Computed values

Q: What does LDA (VWN) give for fluorite CdF2 (Fm-3m) (lattice fixed to that of CaF2)?
A: The me* is 0.36 m₀.
Experiment gives unstrained CdF2 (Fm-3m) an electron mass of 0.4 m_e.

Q: What does DFT-PBE give for C15 ZrV2 (Fd-3m)?
A: The density of states N(E) averaged over approximately EF ± 0.2 eV is 1.869 states/eV per atom.